Simulation summary

| Crystal | Symmetry | Method | Lowest non-acoustic phonon frequency at Γ using the PBEsol functional (negative values denote imaginary modes) [cm^-1] | PBEsol maximum zone-center phonon frequency without the nonanalytic term [cm^-1] | Lowest cell-doubling zone-boundary phonon frequency from PBEsol (imaginary frequencies given as negative) [cm^-1] | Most negative phonon frequency (PBEsol, 0 if no imaginary modes) [cm^-1] | ω_max (PBEsol phonons) [cm^-1] | Average phonon frequency (PBEsol) [cm^-1] |
|---|---|---|---|---|---|---|---|---|
| Co2CrO6 | C2/m | PBEsol, harmonic | 148 | 732 | 71 | 0 | 735 | 432 |